Calculations on Al5 Bi1 Mg3 Te9 (space group P1) (gap: HSE06, wavelength: 589, thickness: 500) with r2SCAN with spin-orbit coupling, by independent particles and with the shift to HSE06's gap yield a spread of the onset of absorption between polarisations with spin-orbit coupling of 0.22 eV, a limiting solar efficiency of a film 500 nm thick with spin-orbit coupling of 20.1 % and an electronic permittivity by independent particles with spin-orbit coupling of 7.12.